Simulation summary

polar orthorhombic (Pca21) ZrO2 with Gd on 6.25% of the cation sites and compensating vacancies on 1.56% of the O sites, (001) film at 0% biaxial strain, one quasi-random Zr30Gd2O63 cell, uniform polarization reversal with the polar and spacer layers swapping roles by DFT (LDA) (remark: the same calculation in r2SCAN+rVV10 missed its lab check; real films switch at far lower fields) → intrinsic coercive field from max. dE/dP along the path, forward switching 5.7 MV/cm, intrinsic Ec from the steepest slope of the path (backward) 4.3 MV/cm
polar orthorhombic (Pca21) Hf0.5Zr0.5O2 with Al on 3.12% of the cation sites and Ta on 3.12% of the cation sites, stress-free, one quasi-random Hf15Zr15AlTaO64 cell, uniform polarization reversal through the tetragonal structure by DFT (r2SCAN) (remark: the same calculation in r2SCAN+rVV10 missed its lab check; real films switch at far lower fields) → intrinsic coercive field from max. dE/dP along the path, forward switching 11.3 MV/cm, intrinsic Ec from the steepest slope of the path (backward) 11.5 MV/cm
polar orthorhombic (Pca21) Hf0.5Zr0.5O2 with Sc on 6.25% of the cation sites and compensating vacancies on 1.56% of the O sites, (001) film at 0% biaxial strain, one quasi-random Hf15Zr15Sc2O63 cell, uniform polarization reversal through the tetragonal structure by r2SCAN+rVV10 (remark: this method missed its lab check; real films switch at far lower fields) → intrinsic coercive field from max. dE/dP along the path, forward switching 11.7 MV/cm, intrinsic Ec from the steepest slope of the path (backward) 10.8 MV/cm
Mg and Mo co-doped wurtzite AlN (12.5% and 4.17% of cation sites, respectively), stress-free, one quasi-random Al40Mg6Mo2N48 cell, uniform polarization reversal through the layered hexagonal structure by r2SCAN+rVV10 (remark: this method missed its lab check; real films switch at far lower fields) → intrinsic coercive field from max. dE/dP along the path, forward switching 20.0 MV/cm, intrinsic Ec from the steepest slope of the path (backward) 20.8 MV/cm
polar o-ZrO2 co-doped on the cation sublattice with In (6.25%) and Nb (6.25%), stress-free, one quasi-random Zr28In2Nb2O64 cell, uniform polarization reversal with oxygen crossing the cation planes, through Pbcm by DFT (PBEsol) (remark: the same calculation in r2SCAN+rVV10 missed its lab check; real films switch at far lower fields) → intrinsic coercive field from max. dE/dP along the path, forward switching 14.1 MV/cm, intrinsic Ec from the steepest slope of the path (backward) 13.7 MV/cm
polar orthorhombic (Pca21) ZrO2 with Sr on 3.12% of the cation sites and compensating vacancies on 1.56% of the O sites, (111) film at 0% biaxial strain, one quasi-random Zr31SrO63 cell, uniform polarization reversal with the polar and spacer layers swapping roles by DFT (LDA) (remark: the same calculation in r2SCAN+rVV10 missed its lab check; real films switch at far lower fields) → intrinsic coercive field from max. dE/dP along the path, forward switching 8.8 MV/cm, intrinsic Ec from the steepest slope of the path (backward) 6.8 MV/cm
polar orthorhombic (Pca21) HfO2 with Ca on 3.12% of the cation sites and compensating vacancies on 1.56% of the O sites, (111) film at 0% biaxial strain, one quasi-random Hf31CaO63 cell, uniform polarization reversal through the tetragonal structure by r2SCAN+rVV10 (remark: this method missed its lab check; real films switch at far lower fields) → intrinsic coercive field from max. dE/dP along the path, forward switching 15.6 MV/cm, intrinsic Ec from the steepest slope of the path (backward) 13.1 MV/cm
ZrO2 in the polar orthorhombic Pca2_1 structure with Al replacing 3.12% and Sc replacing 3.12% of the cations, charge-balanced by vacancies on 1.56% of the O sites, stress-free, one quasi-random Zr30AlScO63 cell, uniform polarization reversal with oxygen crossing the cation planes, through Pbcm by DFT (PBEsol) (remark: the same calculation in r2SCAN+rVV10 missed its lab check; real films switch at far lower fields) → intrinsic coercive field from max. dE/dP along the path, forward switching 13.8 MV/cm, intrinsic Ec from the steepest slope of the path (backward) 14.0 MV/cm
Si-doped polar orthorhombic ZrO2 (Pca2₁) with Si on 6.25% of cation sites, (001) film at -3% biaxial strain, one quasi-random Zr30Si2O64 cell, uniform polarization reversal through the tetragonal structure by DFT (LDA) (remark: the same calculation in r2SCAN+rVV10 missed its lab check; the tetragonal structure is distorted; real films switch at far lower fields) → intrinsic coercive field from max. dE/dP along the path, forward switching 22.0 MV/cm, intrinsic Ec from the steepest slope of the path (backward) 25.2 MV/cm
polar orthorhombic (Pca21) HfO2 with Sr on 3.12% of the cation sites and compensating vacancies on 1.56% of the O sites, (111) film at -3% biaxial strain, one quasi-random Hf31SrO63 cell, uniform polarization reversal with oxygen crossing the cation planes, through Pbcm by DFT (r2SCAN) (remark: the same calculation in r2SCAN+rVV10 missed its lab check; real films switch at far lower fields) → intrinsic coercive field from max. dE/dP along the path, forward switching 17.7 MV/cm, intrinsic Ec from the steepest slope of the path (backward) 21.6 MV/cm
polar orthorhombic (Pca21) Hf0.5Zr0.5O2 with Ca on 3.12% of the cation sites and compensating vacancies on 1.56% of the O sites, (001) film at +1% biaxial strain, one quasi-random Zr16Hf15CaO63 cell, uniform polarization reversal with the polar and spacer layers swapping roles by DFT (LDA) (remark: the same calculation in r2SCAN+rVV10 missed its lab check; real films switch at far lower fields) → intrinsic coercive field from max. dE/dP along the path, forward switching 28.1 MV/cm, intrinsic Ec from the steepest slope of the path (backward) 22.4 MV/cm
polar orthorhombic (Pca21) ZrO2 with Sc on 6.25% of the cation sites and compensating vacancies on 1.56% of the O sites, (111) film at -2% biaxial strain, one quasi-random Zr30Sc2O63 cell, uniform polarization reversal through the tetragonal structure by r2SCAN+rVV10 (remark: this method missed its lab check; probably an upper bound; real films switch at far lower fields) → intrinsic coercive field from max. dE/dP along the path, forward switching 7.4 MV/cm, intrinsic Ec from the steepest slope of the path (backward) 7.4 MV/cm
polar orthorhombic (Pca21) HfO2 with Al on 6.25% of the cation sites and compensating vacancies on 1.56% of the O sites, stress-free, one quasi-random Hf30Al2O63 cell, uniform polarization reversal through the tetragonal structure by r2SCAN+rVV10 (remark: this method missed its lab check; the tetragonal structure is distorted; real films switch at far lower fields) → intrinsic coercive field from max. dE/dP along the path, forward switching 12.6 MV/cm, intrinsic Ec from the steepest slope of the path (backward) 8.9 MV/cm
Ca and Hf co-doped wurtzite GaN (12.5% and 12.5% of cation sites, respectively), stress-free, one quasi-random Ga36Ca6Hf6N48 cell, uniform polarization reversal through the layered hexagonal structure by DFT (r2SCAN) (remark: the same calculation in r2SCAN+rVV10 missed its lab check; real films switch at far lower fields) → intrinsic coercive field from max. dE/dP along the path, forward switching 25.2 MV/cm, intrinsic Ec from the steepest slope of the path (backward) 25.3 MV/cm
Mg and Ti co-doped wurtzite GaN (16.7% and 16.7% of cation sites, respectively), stress-free, one quasi-random Ga32Mg8Ti8N48 cell, uniform polarization reversal through the layered hexagonal structure by DFT (r2SCAN) (remark: the same calculation in r2SCAN+rVV10 missed its lab check; real films switch at far lower fields) → intrinsic coercive field from max. dE/dP along the path, forward switching 26.1 MV/cm, intrinsic Ec from the steepest slope of the path (backward) 26.6 MV/cm
Zn and Ti co-doped wurtzite GaN (25% and 25% of cation sites, respectively), stress-free, one quasi-random Ga24Zn12Ti12N48 cell, uniform polarization reversal through the layered hexagonal structure by DFT (LDA) (remark: the same calculation in r2SCAN+rVV10 missed its lab check; real films switch at far lower fields) → intrinsic coercive field from max. dE/dP along the path, forward switching 20.9 MV/cm, intrinsic Ec from the steepest slope of the path (backward) 19.5 MV/cm
wurtzite Ga0.75Sc0.25N with 4.17% Lu on the cation sublattice, stress-free, one quasi-random Ga34Sc12Lu2N48 cell, uniform polarization reversal through the layered hexagonal structure by DFT (LDA) (remark: the same calculation in r2SCAN+rVV10 missed its lab check; real films switch at far lower fields) → intrinsic coercive field from max. dE/dP along the path, forward switching 21.7 MV/cm, intrinsic Ec from the steepest slope of the path (backward) 21.6 MV/cm
polar orthorhombic (Pca21) HfO2 with Ta on 12.5% of the cation sites and compensating vacancies on 3.12% of the cation sites, stress-free, one quasi-random Hf27Ta4O64 cell, uniform polarization reversal with the polar and spacer layers swapping roles by DFT (PBEsol) (remark: the same calculation in r2SCAN+rVV10 missed its lab check; real films switch at far lower fields) → intrinsic coercive field from max. dE/dP along the path, forward switching 11.4 MV/cm, intrinsic Ec from the steepest slope of the path (backward) 17.1 MV/cm
wurtzite Al0.67Sc0.33N with Be on 6.25% of the cation sites and compensating vacancies on 2.08% of the N sites, stress-free, one quasi-random Al29Sc16Be3N47 cell, uniform polarization reversal through the layered hexagonal structure by r2SCAN+rVV10 (remark: this method missed its lab check; real films switch at far lower fields) → intrinsic coercive field from max. dE/dP along the path, forward switching 13.6 MV/cm, intrinsic Ec from the steepest slope of the path (backward) 11.6 MV/cm
polar orthorhombic (Pca21) Hf0.5Zr0.5O2 with Mg on 3.12% of the cation sites and compensating vacancies on 1.56% of the O sites, (111) film at -3% biaxial strain, one quasi-random Zr16Hf15MgO63 cell, uniform polarization reversal through the tetragonal structure by r2SCAN+rVV10 (remark: this method missed its lab check; the tetragonal structure is no minimum here, so the path may pass by others; real films switch at far lower fields) → intrinsic coercive field from max. dE/dP along the path, forward switching 8.9 MV/cm, intrinsic Ec from the steepest slope of the path (backward) 7.0 MV/cm
polar orthorhombic (Pca21) HfO2 with Gd on 6.25% of the cation sites, Ti on 3.12% of the cation sites and compensating vacancies on 1.56% of the O sites, stress-free, one quasi-random Hf29Gd2TiO63 cell, uniform polarization reversal through the tetragonal structure by DFT (PBEsol) (remark: the same calculation in r2SCAN+rVV10 missed its lab check; the tetragonal structure is distorted; real films switch at far lower fields) → intrinsic coercive field from max. dE/dP along the path, forward switching 12.6 MV/cm, intrinsic Ec from the steepest slope of the path (backward) 16.4 MV/cm
Hf0.5Zr0.5O2 in the polar orthorhombic Pca2_1 structure with La replacing 6.25% and Al replacing 6.25% of the cations, charge-balanced by vacancies on 3.12% of the O sites, stress-free, one quasi-random Hf14Zr14La2Al2O62 cell, uniform polarization reversal with the polar and spacer layers swapping roles by DFT (LDA) (remark: the same calculation in r2SCAN+rVV10 missed its lab check; the polar phase is strongly distorted; includes an atom's hop to another site; real films switch at far lower fields) → intrinsic coercive field from max. dE/dP along the path, forward switching 6.0 MV/cm, intrinsic Ec from the steepest slope of the path (backward) 4.6 MV/cm
polar orthorhombic (Pca21) HfO2 with Ga on 18.8% of the cation sites and compensating vacancies on 4.69% of the O sites, stress-free, one quasi-random Hf26Ga6O61 cell, uniform polarization reversal with oxygen crossing the cation planes, through Pbcm by r2SCAN+rVV10 (remark: this method missed its lab check; real films switch at far lower fields) → intrinsic coercive field from max. dE/dP along the path, forward switching 15.9 MV/cm, intrinsic Ec from the steepest slope of the path (backward) 19.8 MV/cm
wurtzite Al0.67Sc0.33N with 8.33% Y on the cation sublattice, stress-free, one quasi-random Al28Sc16Y4N48 cell, uniform polarization reversal through the layered hexagonal structure by DFT (PBEsol) (remark: the same calculation in r2SCAN+rVV10 missed its lab check; real films switch at far lower fields) → intrinsic coercive field from max. dE/dP along the path, forward switching 8.9 MV/cm, intrinsic Ec from the steepest slope of the path (backward) 8.9 MV/cm
wurtzite AlN with 16.7% Er on the cation sublattice, stress-free, one quasi-random Al40Er8N48 cell, uniform polarization reversal through the layered hexagonal structure by DFT (LDA) (remark: the same calculation in r2SCAN+rVV10 missed its lab check; real films switch at far lower fields) → intrinsic coercive field from max. dE/dP along the path, forward switching 23.0 MV/cm, intrinsic Ec from the steepest slope of the path (backward) 22.8 MV/cm
Sc-substituted polar orthorhombic ZrO2 with Sc on 6.25% of cation sites, having compensating vacancies on 1.56% and uncompensated vacancies on 1.56% of its O sites, stress-free, one quasi-random Zr30Sc2O62 cell, uniform polarization reversal through the tetragonal structure by DFT (r2SCAN) (remark: the same calculation in r2SCAN+rVV10 missed its lab check; real films switch at far lower fields) → intrinsic coercive field from max. dE/dP along the path, forward switching 8.5 MV/cm, intrinsic Ec from the steepest slope of the path (backward) 7.7 MV/cm
polar orthorhombic (Pca21) ZrO2 with Ti on 6.25% of the cation sites, (111) film at -2% biaxial strain, one quasi-random Zr30Ti2O64 cell, uniform polarization reversal with oxygen crossing the cation planes, through Pbcm by r2SCAN+rVV10 (remark: this method missed its lab check; real films switch at far lower fields) → intrinsic coercive field from max. dE/dP along the path, forward switching 11.9 MV/cm, intrinsic Ec from the steepest slope of the path (backward) 11.5 MV/cm
Ti-doped polar orthorhombic Hf0.5Zr0.5O2 (Pca2₁) with Ti on 9.38% of cation sites, stress-free, one quasi-random Zr15Hf14Ti3O64 cell, uniform polarization reversal with the polar and spacer layers swapping roles by DFT (r2SCAN) (remark: the same calculation in r2SCAN+rVV10 missed its lab check; another path to the same state is lower; real films switch at far lower fields) → intrinsic coercive field from max. dE/dP along the path, forward switching 8.5 MV/cm, intrinsic Ec from the steepest slope of the path (backward) 8.8 MV/cm
wurtzite GaN with 25% Sc on the cation sublattice, (0001) film at +1% biaxial strain, one quasi-random Ga36Sc12N48 cell, uniform polarization reversal through the layered hexagonal structure by DFT (PBEsol) (remark: the same calculation in r2SCAN+rVV10 missed its lab check; real films switch at far lower fields) → intrinsic coercive field from max. dE/dP along the path, forward switching 24.9 MV/cm, intrinsic Ec from the steepest slope of the path (backward) 25.1 MV/cm
Si-doped polar orthorhombic HfO2 (Pca2₁) with Si on 6.25% of cation sites, (111) film at +1% biaxial strain, one quasi-random Hf30Si2O64 cell, uniform polarization reversal through the tetragonal structure by DFT (LDA) (remark: the same calculation in r2SCAN+rVV10 missed its lab check; the tetragonal structure is distorted; real films switch at far lower fields) → intrinsic coercive field from max. dE/dP along the path, forward switching 33.8 MV/cm, intrinsic Ec from the steepest slope of the path (backward) 9.3 MV/cm
wurtzite AlN with 25% Yb on the cation sublattice, stress-free, one quasi-random Al36Yb12N48 cell, uniform polarization reversal through the layered hexagonal structure by DFT (LDA) (remark: the same calculation in r2SCAN+rVV10 missed its lab check; real films switch at far lower fields) → intrinsic coercive field from max. dE/dP along the path, forward switching 20.6 MV/cm, intrinsic Ec from the steepest slope of the path (backward) 19.0 MV/cm
wurtzite AlN with Zn on 4.17% of the cation sites and Zr on 4.17% of the cation sites, stress-free, one quasi-random Al44Zn2Zr2N48 cell, uniform polarization reversal through the layered hexagonal structure by DFT (r2SCAN) (remark: the same calculation in r2SCAN+rVV10 missed its lab check; real films switch at far lower fields) → intrinsic coercive field from max. dE/dP along the path, forward switching 28.7 MV/cm, intrinsic Ec from the steepest slope of the path (backward) 28.7 MV/cm